AlCuLa (space group Imm2) / r²SCAN / E$_f$ -0.4 eV/atom
GeSi2 (space group I-4m2), +2.4% uniaxial strain along [001] / PET-OMAD-S (machine-learned potential) / E(ε) − E(0) 3.466 meV/atom / longitudinal stress in uniaxial tension (+) or compression (−) 2.296 GPa
Hf2CoSn3 (space group Cmmm) / LDA (VWN) / calculated bandgap energy 0.0 eV
SnNi$_6$Nb (space group P4/mmm) / PET-OMat-S (machine-learned potential) / minimum optical phonon frequency ω$_{min}$ at the Γ point (imaginary modes negative) 118.6 1/cm
Ca$_2$TeBr$_2$ (space group C2/m) / PBE0-1/3 / calculated bandgap energy 4.6 eV
InAgPtMg (space group F$\bar{4}$3m) / GGA-PBEsol / minimum optical phonon frequency ω$_{min}$ at the Γ point (imaginary modes negative) 84.09 1/cm / λ 0.402 / conduction-electron mean free path at 300 K 14.12 nm
Zn$_8$Se$_3$Te$_5$ (space group P3m1) / PET-OMAD-S (machine-learned potential) / bulk modulus 53 GPa
Ca$_2$MgNBi (space group P4/mmm) / r²SCAN / calculated bandgap energy 0.0 eV
Ge5SSe3Te (space group R3m) / GGA-PBEsol / electron band mass 0.13 mₑ
MgCa$_2$NAs (space group P4/mmm) / SCAN+rVV10 / E$_f$ -1.2 eV/atom
AlGa$_3$BP$_5$ (space group R3m), -0.75% uniaxial strain along [11-20] / r²SCAN / E(ε) − E(0) 0.487 meV/atom / longitudinal stress in uniaxial tension (+) or compression (−) -1.125 GPa
Mg3ZnO4 (space group Pmm2), at 12 GPa / r²SCAN / unit-cell edge length a 3.406 Å / b 4.124 Å / unit cell dimension c 5.862 Å / density ρ 4.081 g/cm3 / mean NN distance 1.955 Å / minimum first-shell coordination distance d$_{min}$ of Mg 1.944 Å